First-principles data

CsRbBr2F2 [#63] by HSE06 -> volume 29.8 Å³/atom
MnPbTeO6 [#149] by LDA+U (remark: not the ground state) -> directional harmonic mean hole mass ⟨1/mh*⟩⁻¹ 0.537 mₑ, maximum site-projected spin moment 3.020 μ_B
La2NiAl4Ge2 [#139] by r2SCAN -> volume 20.2 Å³/atom
AcZnPO(100) surface [#129], 6.1 Å slab by r2SCAN -> calculated bandgap energy 0.96 eV
CaMg2Cu2 [C2/m], (001) surface, 10.0 Å film by HSE12s -> DOS within ~0.2 eV of EF 0.411 states/eV per atom
Nb4B2SnS [#187], neutral B antisite on the S site (BS), 32-atom cell, μi = μi(pure element) by r²SCAN+D3(BJ) -> formation energy 2.51 eV
Nb2V2W3 [#8] by WC -> calculated bandgap energy 0.00 eV
TaMo [#99], neutral Mo vacancy (VMo) (next to 9 Mo and 5 Ta), 24-site supercell by r2SCAN -> mean outward relaxation of the nearest neighbours around the defect -0.013 Å, largest host-atom relaxation distance 0.031 Å
BaCuGa2(001) surface [#63], 7.1 Å slab by HSE06 -> vacuum work function 3.35 eV
CaAu10Cu2 [#2], neutral Au antisite on the Cu site (AuCu), 26-atom cell, μi = μi(pure element) by HSE06 (remark: doubtful: it includes the strain energy of another functional's geometry) -> formation energy 0.27 eV
beta-PbO2 [P42/mnm], (001) surface, 5.1 Å film by r2SCAN -> mean nearest-neighbor separation 2.044 Å, slab thickness d between the centres of the outermost atoms 3.618 Å, minimum distance between any two atoms 2.025 Å
Ni2Cu3Ag3Al2 [#6] by r2SCAN -> net magnetization 0.09 Bohr magnetons per atom
InClBr2 [#5], two-dimensional (2D) nanosheet, 3-layer-thick film by LDA -> CBM depth below vacuum 4.88 eV
YCuMnTe3 [#63], substitutional Fe impurity at the Mn site (FeMn), 1 in every 6 substituted by rVV10 -> DOS within ~0.4 eV of EF 0.369 states/eV per atom, electron spin polarization in an energy window around EF -8.57 %, net magnetic moment of the simulation cell (spin only) 26.85 μ_B, maximum site-projected spin moment 4.092 μ_B
RuCo5Cu2 [Immm] by PBEsol -> volume 11.0 Å³/atom
TiPt8 [#139] by optB86b-vdW -> DOS within ~0.4 eV of EF 0.843 states/eV per atom
blue gold (AuIn2), (311) slab, 9.9 Å slab by LDA -> vacuum work function 4.46 eV
MgFeIr2 [Fm-3m], (110) surface, 8.5 Å film by MVS -> DOS within ~0.2 eV of EF 0.597 states/eV per atom, electron spin polarization in an energy window around EF -25.34 %, maximum site-projected spin moment 3.408 μ_B
ZnTiO3 (zinc metatitanate) [#2], (100) slab, 9.9 Å slab by LDA -> CBM depth below vacuum 3.79 eV
I₂S₂Ti [C2/m], neutral Ti on the I site, 30-atom host supercell by r²SCAN+D3(BJ) (remark: doubtful) -> net magnetic moment of the simulation cell (spin only) 3 μ_B
Co7Pd2Ni5 [#156] by HSE06 (remark: doubtful: it includes the strain energy of another functional's geometry) -> E_form -0.02 eV/atom
Ca3PbMo2O10 [#25] by rev-vdW-DF2 -> E_form -2.39 eV/atom
MgS2C2O6F6 [#148] by SevenNet-l3i5+D3(BJ) (machine-learned potential) -> stiffness matrix element C44 5.76 GPa, νH 0.207
LiSnBr3 [Cmc21], sheet, 2 layers by vdW-DF2 -> CBM depth below vacuum 4.43 eV